[DFT (r2SCAN)] Ta2WN3 (P-6m2, no. 187): atomic volume = 10.6 Å³ per atom